DFT results

At the TM level, F1 Hf1 S2 Tl1 (100) (P2_1/m, monoclinic) (15.0 Å film) (remark: doubtful: it includes the strain energy of another functional's geometry) shows a surface energy of 0.18 J/m². According to DFT (r2SCAN), the (11-20) surface of δ-Pd2Al3 (P-3m1) (4.2 Å film) has a surface energy of 1.49 J/m².